Hf2Zr2C3N (#166) by LDA → DOS within ~0.2 eV of EF 0.152 states/eV per atom
Au2In (I4/mmm), on the lattice of Au2Al by PBEsol+D3(BJ) → DOS within ~0.2 eV of EF 0.228 states/eV per atom, average electron speed at the Fermi level 12.45 10⁵ m/s
SnHgSeTe, 2D slab by rev-vdW-DF2 → DOS within ~0.2 eV of EF 0.342 states/eV per atom
Hf5C2N3 (I4/mmm), -1.2% uniaxial strain along [001] by PBEsol → DOS within ~0.2 eV of EF 0.230 states/eV per atom, E(ε) − E(0) 3.280 meV/atom, uniaxial stress (tension positive) -7.430 GPa
silver manganese tin sulfide (Ag2MnSnS4) (#121) by LDA (remark: doubtful) → DOS within ~0.2 eV of EF 0.270 states/eV per atom, spin polarisation in the vicinity of the Fermi level 29.13 %
CaMoS2Cl (I-4m2) by PBE → DOS within ~0.2 eV of EF 0.547 states/eV per atom
Ti2Ag (P63/mmc) by PBE → DOS within ~0.2 eV of EF 1.320 states/eV per atom, spin polarisation in the vicinity of the Fermi level 19.49 %, maximum local spin moment 0.771 Bohr magnetons, Drude ħω_p (rms average over x, y and z) 3.213 eV, in-plane Drude plasma frequency 2.306 eV, ħω_p,c 4.510 eV
Nb2S3Se, 2D slab, under an in-plane biaxial strain of +1.2% by LDA → DOS within ~0.2 eV of EF 0.823 states/eV per atom, E(ε) − E(0) 3.408 meV/atom, average in-plane stress (tensile positive) 1.641 N/m